Computed values

MgO, (110) facet, 10.4 Å film | HSE06@PBE | E<sub>vac</sub> − E<sub>VBM</sub>: 5.98 eV; vs observed: MgO (Fm-3m): ionisation energy 9.1 eV (UPS)
SnBiSbTe4 (R3m), sheet, 2 layers | rev-vdW-DF2 (remark: doubtful) | E<sub>vac</sub> − E<sub>VBM</sub>: 5.03 eV
In2Ga3PAs4 (R3m), (11-20) surface, 4.1 Å film | HSE06+D3(BJ) | E<sub>vac</sub> − E<sub>VBM</sub>: 5.68 eV
SnO (Pmn2<sub>1</sub>), atomically thin sheet, 3 layers | DFT (LDA) | E<sub>vac</sub> − E<sub>VBM</sub>: 5.22 eV; vs observed: SnO (P4/nmm): ionisation energy 4.65 eV (film, p-type, measured in air, photoelectron spectroscopy in air)
In2Ga3P5 (Cm), (010) surface, 6.0 Å film | HSE06@PBE | E<sub>vac</sub> − E<sub>VBM</sub>: 5.75 eV
zinc-blende GaN (F-43m), (110) surface, 8.0 Å film | HSE06@PBE | E<sub>vac</sub> − E<sub>VBM</sub>: 6.61 eV; vs observed: GaN (P63mc): ionisation energy 7.5 eV (p-type; sum of electron affinity and band gap)
Sn<sub>4</sub>SeS<sub>7</sub>, atomically thin sheet | DFT-PBE (remark: doubtful) | E<sub>vac</sub> − E<sub>VBM</sub>: 6.47 eV
wurtzite CdTe (P63mc), (11-20) surface, 11.5 Å film | DFT-r2SCAN | E<sub>vac</sub> − E<sub>VBM</sub>: 5.63 eV; vs observed: CdTe (F-43m): ionisation energy 5.8 eV